Calculated properties

Compound & Space group & Case & Theory & Remark & Result \\
\hline
amorphous SiO$_{2}$ surface with 4.1 OH groups per nm² & - & band of the C-C stretch of CH3 bonded to C (mixed with the rock of CH3 bonded to C; N-C stretch of CH3 bonded to N; the higher in wavenumber of 2 such; one mode per cell) at the reacting site after the step (O)2Hf(NEtMe)2* + H2O → (O)2Hf(NEtMe)(OH)* + HNEtMe (earlier: Hf(NEtMe)4 binds at O-H and loses NEtMe as HNEtMe, then the grafted group loses NEtMe as HNEtMe to another O-H), computational cell 1.5 nm² in area & r2SCAN+rVV10 & such values missed their lab check in r2SCAN+rVV10; one small patch, and a learned potential made the glass; the product may have lower forms & wave number (harmonic) 1075 cm⁻¹ \\
hydroxylated monoclinic HfO$_{2}$(-111) (2.3 terminal and 2.3 bridging OH per nm²) with OH replaced by Br at 3.1 per nm² & - & recoil ejection of HfBr from the surface, kick away from the surface along its normal, on HfBr as a whole incl. bridging ligands, 5 Hf-O, 1 Hf-Br and 1 Br-Hf anchoring bonds, Hf 2.05 Å below the topmost atom, 1.31 nm² cell, 0 K & RPBE on r2SCAN geometries & not checked against measurements & ΔE for removal of neutral HfBr to infinity (all atoms frozen) 18.25 eV \\
amorphous phase of In-Ga-Zn-O with 1:3:2 cation stoichiometry & - & Zn atom (bonded to 4 O; 3.36 Å from the defect) at interstitial H (charge -1; as H on metal; nearest metals Ga at 1.8 Å, In at 1.9 Å, Ga at 3.1 Å, Ga at 3.3 Å and Ga at 3.3 Å) & r²SCAN & not checked against measurements; a learned potential made the glass; usually not the lowest form at this charge; includes a lasting rearrangement of the glass; without the cell's charged background, about 0.2 eV higher per unit of positive charge; with the core hole its sign may differ & initial-state Zn 1s core-level binding energy shift relative to the Zn average in the defect-free film 0.29 eV; initial-state ΔBE(Zn 1s) vs. the same atom without the defect -0.04 eV \\
amorphous In-Ga-Zn oxide (In:Ga:Zn = 1:3:6) & - & H atom (of a hydroxyl; nearest O at 0.987 and 1.75 Å; its O has Ga at 2.00 Å (which has 5 O), Zn at 2.10 Å (4 O), Zn at 2.15 Å (3 O)) at interstitial H (charge -1; as a hydroxyl; nearest metals Zn at 2.6 Å, Zn at 2.6 Å, Zn at 2.6 Å, Ga at 2.6 Å and Zn at 2.8 Å) & LAK on r2SCAN geometries & such values missed their lab check, which had only other elements; a learned potential made the glass; it may ionize in a larger cell; metals trap two of the electrons, and in HSE06 such forms are almost never as stable as charge +1; includes a lasting rearrangement of the glass & quadrupolar coupling C_Q(²H) 0.223 MHz; η$_{Q}$ 0.03 \\
non-crystalline In-Ga oxide of metal composition In:Ga = 2:1 & - & O atom (neighbours Ga at 2.03 Å (which has 6 O), Ga at 2.03 Å (5 O), In at 2.21 Å (6 O), In at 2.21 Å (6 O)), defect-free quenched configuration #2, spectral broadening 1 eV, measured ZnO peak used as the energy calibration standard & r2SCAN with a full core hole & such values missed their lab check; a learned potential made the glass & O K-edge absorption onset at a cross section of 0.25 Mb 531.94 eV; center of mass of the O K-edge XAS spectrum between 528 and 548 eV 538.71 eV; oxygen K-edge absorption peak energy (1st of 3 peaks) 534.7 eV; hν at the 2nd of 3 O K-edge absorption maxima 538.8 eV; O K-edge absorption peak energy (3rd of 3 peaks) 540.8 eV \\
N interstitial at the coincidence-site interface between θ-CuAl$_{2}$(001) (Al-terminated) and WC-type TaN(0001) (Ta-terminated) & - & interfacial solute density of one atom per 1.08 nm², 3:15 surface cells in coincidence at 15°, TaN side strained by 0.1% and -3.7% & r²SCAN & this method missed its lab check; an idealized interface, with no sites tried inside the TaN; the host has moments that may be an artifact; the conductor would break within itself first; the fracture surfaces are metastable & change in ideal work of separation per segregant atom, Rice-Wang thermodynamic model, segregant on the CuAl$_{2}$ fracture surface (negative if embrittling) 0.01 eV; segregation-induced change in W$_{sep}$ per unit area (solute staying on the CuAl$_{2}$ fracture surface) 0.00 J/m2 \\
Nb$_{4}$N$_{3}$ & I4/mmm & F bound to the Nb vacancy, energetically preferred Nb site, 5 Nb and 12 N in the coordination shell of F & r2SCAN+rVV10 on rescaled r2SCAN geometries & not checked against measurements; the lowest interstitial has a host atom off its site, which may take a high barrier to reach & interstitial F–vacancy binding energy without zero-point correction (positive = attractive) 2.12 eV; trapping energy of interstitial fluorine at the vacancy (positive if trapping is favourable, including r2SCAN zero-point energy) 2.13 eV \\
amorphous Ga$_{2}$O$_{3}$ & - & Ga atom (with a share of the trapped electrons; neighbours O at 1.89, 1.90 and 1.90 Å; nearest metal Ga at 2.45 Å; 1.54 Å from the defect) at an O vacancy holding one H (charge -1; as H on metal; the missing O was bonded to 3 Ga; nearest metals Ga at 1.5 Å, Ga at 1.7 Å, Ga at 2.0 Å, Ga at 3.1 Å and Ga at 3.3 Å) & r2SCAN ΔSCF & not checked against measurements; a learned potential made the glass; metals trap two of the electrons; without the cell's charged background, about 0.2 eV higher per unit of positive charge & Ga 2p core-level binding energy shift relative to the Ga average in the defect-free film -0.76 eV \\
short-circuited TiN(111)/Hf$_{0.5}$Zr$_{0.5}$O$_{2}$(001)/TiN(111) capacitor with a polar Pca2_1 film and Ti-terminated electrodes & - & 8 cation planes thick, ordered alloy, rock-salt TiN strained to fit the film, abrupt single-domain model, polarization counted from cubic fluorite, polarized from bottom to top, with one added H atom between cation planes 6 and 7 from the bottom, one per 79 Å², neutral cell & LDA on r2SCAN+rVV10 geometries & not checked against measurements; the film became distorted at an interface & formation energy of the inserted hydrogen atom relative to H$_{2}$ at 0 K, uncorrected -0.28 eV \\
m-zirconium dioxide & - & Al–Cl complex (Al$_\text{Zr}$–Cl$_\text{O}$), charge -1, spin 1/2, on the O site with 3 Zr at a mean 2.09 Å, about C1 symmetry, nucleus: Zr with 7 O at 2.03 to 2.33 Å, 3.96 Å from the atom with the most spin & r2SCAN on HSE06 geometries & hardly checked against measurements for such a metal; the orbital term is left out, and may be large; the isotropic part lacks core polarization; in a test radical the isotropic part was over 25% off the all-electron value & ⁹¹Zr anisotropic hyperfine coupling constant b (A∥ = a + 2b) 0.92 MHz \\
gaseous Cr(CO)5(N2) & - & name: pentacarbonyl(dinitrogen)chromium & ωB97M-V//ωB97X-D3(BJ) & not checked against measurements; far from the other functionals & adiabatic IP 7.44 eV \\
IGZO & P2/m & interstitial N (N$_\text{i}$), Ga and Zn ordered in rows, charge 0, spin 1/2, about Cs symmetry, nucleus: O with 1 N at 1.34 Å and 2 In at 2.15 Å, 1.34 Å from the atom with the most spin & DD-PBE0 on HSE06 geometries & - & ¹⁷O A$_{iso}$ -17.2 MHz; ¹⁷O anisotropic hfi parameter (A∥ − a)/2 -34.6 MHz; net unpaired spin inside the atomic Voronoi polyhedron 0.185 electrons \\
the reaction TiBr4(g) + 2 SiH3Cl(g) → TiSi2(s) + 4 HBr(g) + 2 HCl(g) & - & - & rev-vdW-DF2 & this method missed its lab check, putting depositions too far uphill & ΔE$_{elec}$ of reaction 4.32 eV; thermodynamic driving force as ΔG of reaction at 200 °C, each gas at 1 bar 2.51 eV; thermodynamic driving force as ΔG of reaction at 300 °C, each gas at 1 bar 2.16 eV; thermodynamic driving force as ΔG of reaction at 400 °C, each gas at 1 bar 1.81 eV \\
gas-phase oxidative addition TaHCp2 + SiH4 → TaH2(SiH3)Cp2 & - & - & r2SCAN-D4//ωB97X-D3(BJ) & the same calculation in ωB97M-V missed its lab check on transition metals' reaction enthalpies; strong spin-orbit coupling is left out & heat of reaction ΔH at 298 K -141.5 kJ/mol \\
hafnium silicate & I4$_{1}$/amd & F–Y complex (F$_\text{O}$–Y$_\text{Hf}$), charge 0, Cs symmetry, local vibrational mode: the only one, mainly a stretch of Si-F, in a phonon gap & r²SCAN & - & mode kinetic energy fraction on the defect F 0.59; mode KE fraction on one Si (1.65 Å from defect F) 0.34; polar angle θ of the displacement relative to c (defect F) 61 deg \\
Al(CH$_{2}$CHCH$_{2}$)(N(CH$_{3}$)$_{2}$)* decomposition to Al(CH$_{2}$CHCH$_{2}$)* and N(CH$_{3}$)$_{2}$* on the aluminum-terminated (10-11) surface of Ni$_{2}$Al$_{3}$ & - & - & rev-vdW-DF2 & this method puts whole depositions too far uphill & energy of reaction with all species adsorbed separately 0.23 eV \\
c-SrTiO$_{3}$:H (Pm-3m) with H_O on 2.08% of O sites, 1.0×10²¹ cm⁻³ & - & periodic charge-neutral doping, pristine r2SCAN lattice constants, SOC not included & r²SCAN & the same calculation in HSE06 missed its lab check & ε$_{F}$ − ε$_{v}$ 2.578 eV; m*$_{opt}$ (electrons) 0.775 m_e; unscreened plasma energy ħω_p 1.37 eV \\
adsorbate-free GaAs(110) & - & etch step COF2(g) → COF (on 1 As) + F (on 1 Ga) (COF2 breaking its C-F bond), simulation box with 1.35 nm² in-plane area & r2SCAN+rVV10 & - & μ$_{⊥}$(products adsorbed) − μ$_{⊥}$(initial surface) per cell, positive toward the vacuum -0.27 e Å \\
bare Mo(110) & - & band of the scissor of CH2 bonded to C and three Mo (one mode per cell) at the reacting site before the step Et* + H* → C2H6 (earlier: C2H6 dissociates at a bond to H), 1.1 nm² cell & rev-vdW-DF2 & not checked against measurements & infrared band strength per cell for out-of-plane polarisation 0.9 km/mol \\
reaction Al(EtCp)Cl2* → AlCl2* + (EtCp)* on Al/Ru-terminated RuAl(110) & - & - & rev-vdW-DF2 & - & d$_{TS}$(Al-C), breaking bond 2.74 Å; TS imaginary mode frequency with a frozen slab (absolute value) 154 cm⁻¹; q$_{Bader}$(ads) at the TS -0.35 e; change in forward activation energy on including zero-point energy -0.04 eV \\
gas-phase dissociative electron attachment e⁻ + LaCl2(OEt) → LaCl2 + OEt⁻ & - & - & CCSD(T)//ωB97X-D3(BJ) & not checked against measurements & thermodynamic energy threshold E$_{thr}$ at 0 K 3.43 eV \\
N3≡Si• + SH near the polar-face Si$_{3}$N$_{4}$/GaN interface & - & interface 2 between GaN (N face, (000-1)) and amorphous Si$_{3}$N$_{4}$, 5.1 Å into the Si$_{3}$N$_{4}$ & HSE & one site in one model; the defect moves or rebonds away from this site; this method missed its lab check & isotropic part of the 14N hyperfine tensor at the atom with the largest spin, charge state +1 28.9 MHz \\
magnesium oxide & Fm-3m & Li–vacancy complex (Li$_\text{Mg}$–V$_\text{Mg}$), charge -1, spin 1, about C2v symmetry, nucleus: O with 4 Mg at 2.10 to 2.20 Å and 1 Li at 2.22 Å, with the most spin, mean of 2 alike & r2SCAN on HSE06 geometries & - & oxygen-17 quadrupole coupling constant (QCC) -12.9 MHz; net unpaired spin inside the atomic Voronoi polyhedron 0.691 electrons \\
the gas-phase dissociative electron attachment e⁻ + Ti(SiH3)(NMe2)3 → Ti(NMe2)3⁻ + SiH3 & - & - & B2GP-PLYP-D3(BJ)//ωB97X-D3(BJ) & not checked against measurements; a ground state's spin is unsure & thermodynamic energy threshold E$_{thr}$ at 0 K 2.75 eV \\